First-principles data

We ran ωB97M-V without VV10//ωB97X-D3(BJ) on gaseous InBr (name: indium monobromide) (remark: not checked against measurements) and found that its mean static electronic polarizability ⟨α⟩ is 10.0 Å3.

When a Si atom (bonded to 4 Cl, and to O of the surface) of intact adsorbed SiCl4 on a-Al2O3 with OH coverage of 7.2 nm⁻² (surface coverage 0.90 nm⁻²) is calculated with PBEsol ΔSCF on r²SCAN+rVV10 geometries (remark: its lab check passed, but had no case like this; one small patch, and a learned potential made the glass; the surface is metastable, as it has a lower form; a bond of the surface opens), the Si 2p3/2 binding energy (referenced to the vacuum level of the adsorbate-free surface, calibrated to one measured line) is 108.37 eV.

We ran DFT-r2SCAN on a Ga atom (bonded to 5 O; 3.78 Å from the defect) at interstitial H (charge -1; as H on metal; nearest metals Ga at 1.6 Å, Zn at 2.0 Å, Ga at 2.6 Å, Zn at 3.1 Å and In at 3.2 Å) in low-density amorphous structure of InGaZnO4 at 5.53 grams per cubic centimetre (remark: such values missed their lab check; a learned potential made the glass; usually not the lowest form at this charge) and found that its ⁷¹Ga QCC (C_Q) is 9.4 MHz and its electric-field-gradient (EFG) asymmetry η is 0.70.

When the gas-phase dissociative ionization e⁻ + NbO(OMe)2 → NbO(OMe) + OCH3⁺ (rearranged) + 2 e⁻ is calculated with PBE0-D3(BJ)//ωB97X-D3(BJ) (remark: not checked against measurements), the 0 K thermochemical limit for the reaction is 12.06 eV.

We ran LAK on r²SCAN geometries on an O atom (bonded to 3 In and 1 Zn; 3.29 Å from the defect) at an O vacancy (charge +2; the missing O was bonded to 3 In and 1 Zn; nearest metals In at 2.4 Å, In at 2.6 Å, Zn at 2.6 Å, In at 2.7 Å and In at 3.3 Å) in amorphous In-Ga-Zn-O (In:Ga:Zn = 4:1:1) (remark: such values missed their lab check; a learned potential made the glass) and found that its ¹⁷O NMR quadrupolar coupling parameter C_Q is 2.53 MHz.

When gaseous HfI(NMe2) (name: (dimethylamido)iodohafnium) is calculated with PBE0-D3(BJ)//ωB97X-D3(BJ), the electronic energy difference (triplet minus singlet) is 0.32 eV.

When a Hf substitutional on Sn in tetragonal rutile tin dioxide (atoms exchanged with reservoirs of the pure elements) is calculated with r²SCAN with HSE06 band edges (remark: not checked against measurements), the E_form (E_F at midgap) is -5.47 eV and the favoured charge state with the Fermi energy at the middle of the band gap is 0.00 e.

When the reaction O-H* + Mo(NtBu)2(NMe2)2 → O-Mo(NtBu)2(NMe2)* + HNMe2 (Mo(NtBu)2(NMe2)2 = bis(tert-butylimido)bis(dimethylamido)molybdenum) on methyl-functionalized amorphous SiO2 (model of SiOCH) with 2.8 Si-CH3/nm² and 1.4 OH/nm² (1.45 nm² supercell, gas pressure 10 Pa) is calculated with transition-state theory on rev-vdW-DF2//r²SCAN+rVV10 (remark: not checked against measurements; one patch of a glass that a learned potential made; the slab may have a lower form), the k_B T² d ln k_des/dT for the gaseous product at 250 °C is 0.62 eV and the 250 °C desorption rate constant of the gaseous product, as log10(k/s⁻¹) is 12.3.

We ran DFT (LDA) on w-Zn0.67Mg0.33O with 4.17% Zr and 4.17% compensating vacancies on the cation sublattice (zero stress, one Zn28Mg16Zr2O48 special quasirandom structure (SQS)) (remark: not checked against measurements) and found that its ε_⊥(0) relative to c at fixed strain is 7.57 and its κ_33 (static, fixed strain) is 11.35.

We ran harmonic transition-state theory on RPBE//rev-vdW-DF2 on the reaction SiI2OH* → SiIOH* + I* on Si-terminated tetragonal MoSi2(112) and found that its log10(k_1/s⁻¹), forward step, T = 200 °C is 10.9, its log10(k_1/s⁻¹), forward step, T = 300 °C is 11.2, its log10(k_1/s⁻¹), forward step, T = 400 °C is 11.4 and its log₁₀(k_−1/s⁻¹), reverse step, per site with θ = 1 for each reacting adsorbate, T = 300 °C is 7.6.

We ran r²SCAN+rVV10 on a single Ir adatom on Ir(111) with 1.5% in-plane biaxial tension (remark: this method missed its lab check on metal adatoms; the program warned about an electronic state) and found that its adsorption energy referenced to the isolated gas-phase atom (negative if bound) is -5.673 eV.

When the reaction HI(g) → I(surface) + 1/2 H2(g) on initially bare Al(111), after adsorbing 1.2 I per nm² (0.83 nm² cell) is calculated with RPBE//r²SCAN+rVV10 (remark: r2SCAN+rVV10 missed its lab check), the average reaction energy from zero to this coverage is -1.00 eV.